| Compound | Symmetry | Method | Remark | Result |
|---|---|---|---|---|
| BaSrLuBiO$_{6}$ | F$\bar{4}$3m | r2SCAN+D3(BJ) | doubtful | hole mass (harmonic mean over directions) 0.912 m_e |
| AlVO$_{4}$ | Cmcm | PBEsol+U | - | hole mass (harmonic mean over directions) 1.875 m_e |
| YGaO2S | P4mm | PBEsol | - | hole mass (harmonic mean over directions) 0.693 m_e |
| Ba$_{4}$AsBiO | I4mm | HISS | - | hole mass (harmonic mean over directions) 0.314 m_e; shear modulus (Hill average) 20.83 GPa; Young's modulus (Hill average) 52.53 GPa; elastic constant C11 65.98 GPa; elastic constant C12 25.85 GPa; elastic constant C13 20.72 GPa |
| ordered In$_{0.25}$Al$_{0.75}$P$_{0.5}$Sb$_{0.5}$ | Cm | SCAN+rVV10 | - | hole mass (harmonic mean over directions) 0.260 m_e |
| ZnGe$_{3}$O$_{4}$ | Pmm2 | rVV10 | - | hole mass (harmonic mean over directions) 0.831 m_e |
| Ga$_{2}$BAs$_{2}$Sb | Imm2 | r2SCAN-L | - | hole mass (harmonic mean over directions) 0.133 m_e |
| PbMgSnSe$_{3}$ | Imm2 | r2SCAN | doubtful | hole mass (harmonic mean over directions) 0.299 m_e |
| BaSr3AsBiO | I4mm | r2SCAN | - | hole mass (harmonic mean over directions) 0.312 m_e; highest zone-centre vibration of the computed cell 294.8 cm⁻¹; energy of mixing from Sr4AsBiO and Ba4AsBiO in the I4mm structure -11.21 meV/atom |
| Rb$_{4}$AuICl$_{2}$ | P2/m | r2SCAN+SOC | doubtful | hole mass (harmonic mean over directions) 2.366 m_e |
| LuHBr2 | P63/mmc | vdW-DF-C09 | - | hole mass (harmonic mean over directions) 0.858 m_e |
| Y$_{2}$SeO$_{5}$ | Aem2 | rVV10 | - | hole mass (harmonic mean over directions) 1.941 m_e |
| Sr2BaPbS4 | P2/m | PBEsol | - | hole mass (harmonic mean over directions) 0.730 m_e; shear modulus (Hill average) 29.97 GPa; Young's modulus (Hill average) 75.61 GPa; Poisson's ratio (Hill average) 0.261; longitudinal speed of sound in a polycrystal 4.371 km/s |
| GaBAsSb | I2$_{1}$2$_{1}$2$_{1}$ | LDA | - | hole mass (harmonic mean over directions) 0.151 m_e |
| KLi$_{2}$Sb | R$\bar{3}$m | mBEEF | - | hole mass (harmonic mean over directions) 0.367 m_e |
| Cs4K2Rb2Se3S | Fmm2 | GAM | doubtful | hole mass (harmonic mean over directions) 2.534 m_e |